{"compound": "hydroxylated α-cristobalite SiO₂(101) (4.9 OH/nm², single silanols)", "system": "etch step (*O)3SiH + HF(g) → (*O)3SiF + H2(g) (HF replacing H), 1.63 nm² cell", "method": "r2SCAN+rVV10", "energy of the highest occupied state of the initial slab, referenced to vacuum [eV]": -8.08, "lowest unoccupied orbital energy of the initial slab on the absolute vacuum scale [eV]": -1.38, "dipole change Δμ per cell along the outward surface normal (TS minus starting surface) [e Å]": -0.19}